Calculated properties

Task: estimate the PBEsol+D3(BJ) result for BrClH6Li8O6 [Pm, monoclinic] (remark: doubtful: it includes the strain energy of another functional's geometry).
Answer: energy of mixing from Li4H3O3Br and Li4H3O3Cl in the P21/m structure 1.444 meV/atom